Q: What does PBEsol ΔSCF on r2SCAN+rVV10 geometries give for a surface Zr atom (bonded to 6 O; 1.4 Å below the adsorbate-free surface's top heavy atom) beside intact adsorbed NH3 on hydroxylated m-ZrO₂(-111) at a bridging OH coverage of 4.5 nm⁻² (coverage 0.75 per nm²) (remark: its lab check passed, but had no case like this; its calibration, in a metal, may not carry over; a bond of the surface opens; less sure for a transition metal in a compound)?
A: The Zr 3d5/2 BE (vs. E_vac of the adsorbate-free surface, one-point calibration to experiment) is 186.13 eV.